DFT results

1. monoclinic Hf₅TiN₅ (C2/m, No. 12): r2SCAN cell volume per atom 12.3 Å^3/atom
2. NiAs-type MgTe (P63/mmc): GW (G0W0@r2SCAN) computed maximum gap around the Fermi energy 1.596 eV, computed E_gap (HOMO-LUMO) 1.596 eV [observed: MgTe (phase not stated): band gap 3.5 eV (approximate)]
3. orthorhombic La₃NbO₇ (Cmcm, No. 63): SevenNet-0 (machine-learned potential) E_form -3.32 eV per atom
4. tetragonal ZrTi₂Fe₃ (P4/mmm, No. 123), substitutional Cu on the Fe site (CuFe) (next to 6 Fe, 4 Ti and 4 Zr), 1 in every 12 substituted: PBEsol density of states within about 0.4 eV of the Fermi energy 0.613 states/eV per atom
5. Mg6Si2N (Fm-3m), Sn substituting for Mg, 1 in 48: r2SCAN+rVV10 (remark: doubtful) ΔE_sub 1.01 eV
6. triclinic In₃GaNAs₃ (P1, No. 1): r2SCAN cell volume per atom 23.4 Å^3/atom
7. tetragonal Ti₄MoN₄ (I4/m, No. 87): WC (remark: doubtful: it includes the strain energy of another functional's geometry) E_form -1.84 eV per atom
8. tetragonal TaNbMoMn(110) surface (P4mm, No. 99), d_slab = 11.0 Å: r2SCAN+rVV10 (remark: doubtful: the cells may be in different spin or electronic states, so their differences needn't come from the stated change) workfunction 4.65 eV
9. orthorhombic HfNb₂Ge (Cmcm, No. 63): HSE06 computed E_gap 0.00 eV
10. triclinic NbVO₅ (P-1, No. 2): PBEsol (remark: doubtful: it relaxed to a cell whose proportions differ from the given one's by over 8%) E_form -2.51 eV per atom
11. monoclinic PbGeI₄ (C2/m, No. 12), nanosheet, 4-layer stack: TM ionisation energy 6.03 eV
12. tetragonal CaPt₄Ge₂ (P4₂/mnm, No. 136): TM density of states within about 0.4 eV of the Fermi energy 0.427 states/eV per atom